rhombohedral SbRuO3 [R3c] | DFT (r2SCAN) | bulk modulus: 82 GPa